r2SCAN + SOC run on C8H6Br4 (No. 2) finished: spin-splitting energy ΔE (VB) = 0.00 meV, valence-band linear Rashba/Dresselhaus spin-splitting coefficient = 0.00 eV Å, spin splitting of the conduction band = 0.00 meV, spin-splitting coefficient αCB = 0.00 eV Å
r2SCAN + SOC run on LiSnCl3 (No. 161) finished: spin-splitting energy ΔE (VB) = 12 meV, spin splitting of the conduction band = 32 meV, spin-splitting coefficient αCB = 0.32 eV Å
r2SCAN + SOC run on K2Hg2(SO3)Cl4 (No. 11) finished: spin-splitting energy ΔE (VB) = 0.00 meV, valence-band linear Rashba/Dresselhaus spin-splitting coefficient = 0.00 eV Å, spin splitting of the conduction band = 0.00 meV, spin-splitting coefficient αCB = 0.00 eV Å
r2SCAN + SOC run on MgZnSnF6 (P312) finished: spin-splitting energy ΔE (VB) = 0.00 meV, spin splitting of the conduction band = 0.00 meV, spin-splitting coefficient αCB = 0.07 eV Å